Computed values

InN (P63mc) with S on 1.39% of the N sites (4.5×10²⁰ cm⁻³), periodic array of neutral dopants, at the undoped r2SCAN lattice, no spin-orbit coupling | TASK on r2SCAN geometries (remark: the same calculation in HSE06 missed its lab check) | electron optical mass parallel to c for the rigid-band host at equal carrier concentration: 0.288 mₑ | Drude effective mass transverse to the c axis of the dopant-free host with the same number of electrons in rigid bands: 0.318 mₑ
Zn2SnO4 (P4122) with F on 6.25% of the O sites (3.1×10²¹ cm⁻³), periodic array of neutral dopants, site beside 3 Zn and 1 Sn, at the undoped r2SCAN lattice, site symmetry 1, no spin-orbit coupling | LAK on r2SCAN geometries (remark: the same calculation in HSE06 missed its lab check; another form is close in energy, and other methods may prefer it) | electron optical mass parallel to c for the rigid-band host at equal carrier concentration: 0.566 mₑ | Drude effective mass transverse to the c axis of the dopant-free host with the same number of electrons in rigid bands: 0.579 mₑ
2H-MoSe2 (P63/mmc) with Sb on 1% of the Se sites (3.2×10²⁰ cm⁻³), bulk layered crystal, periodic array of neutral dopants, at the undoped r2SCAN+rVV10 lattice, no spin-orbit coupling | TASK on r2SCAN+rVV10 geometries (remark: the same calculation in HSE06 missed its lab check) | rigid-band optical effective mass of the undoped host along the c axis at the same hole density: 1.13 mₑ | optical mass for E ⊥ c in the rigid-band model of the undoped crystal at matched hole density: 0.826 mₑ
Zn₂SnO₄ (P₄₁₂₂) doped to 3.1×10²¹ cm⁻³ with Ga on the Zn sublattice (12.5% of sites), r2SCAN cell dimensions of the dopant-free crystal, periodic neutral dopants on 6-coordinate sites with O ligands, local point group 2, spin-orbit effects excluded | HSE06 on r2SCAN geometries (remark: this method missed its lab check; another form is close in energy, and other methods may prefer it) | electron optical mass parallel to c for the rigid-band host at equal carrier concentration: 0.556 mₑ | Drude effective mass transverse to the c axis of the dopant-free host with the same number of electrons in rigid bands: 0.573 mₑ
Si₃Ge (P-4m2) doped with thallium to 7.5×10²⁰ cm⁻³ (2.08% of the silicon sites), ordered alloy host, neutral dopants in a periodic supercell, site with 2 Si and 2 Ge neighbors, lattice fixed at undoped r2SCAN values, C2v site, without spin-orbit coupling | HSE06 on r2SCAN geometries (remark: this method missed its lab check; another form is close in energy, and other methods may prefer it) | rigid-band optical effective mass of the undoped host along the c axis at the same hole density: 0.347 mₑ | optical mass for E ⊥ c in the rigid-band model of the undoped crystal at matched hole density: 0.349 mₑ
InAlP₂ (P-4m2) doped with zinc to 3.4×10²⁰ cm⁻³ (3.12% of the indium sites), chemically ordered alloy, periodic neutral impurities, r2SCAN lattice of the undoped host, spin-orbit coupling neglected | TASK on r2SCAN geometries (remark: the same calculation in HSE06 missed its lab check) | rigid-band optical effective mass of the undoped host along the c axis at the same hole density: 0.680 mₑ | optical mass for E ⊥ c in the rigid-band model of the undoped crystal at matched hole density: 0.540 mₑ
GaAlAs2 (P-4m2) with Te on 6.25% of the As sites (1.4×10²¹ cm⁻³), ordered alloy, periodic array of neutral dopants, at the undoped r2SCAN lattice, no spin-orbit coupling | LAK on r2SCAN geometries (remark: the same calculation in HSE06 missed its lab check) | electron optical mass parallel to c for the rigid-band host at equal carrier concentration: 0.424 mₑ | Drude effective mass transverse to the c axis of the dopant-free host with the same number of electrons in rigid bands: 0.369 mₑ